trigonal CaAlAtO6 (P-31c, #163) by DFT (r2SCAN) → computed bandgap energy 1.91 eV
triclinic C22H27CoO6Ti (P1, #1) by hybrid DFT (HSE06) → computed bandgap energy 3.21 eV
monoclinic Li2Mn3GeO8 (C2/m, #12) by hybrid DFT (HSE06) → computed bandgap energy 2.13 eV
La4SbTeSe2 (Imma) by hybrid DFT (HSE06) → computed bandgap energy 0.00 eV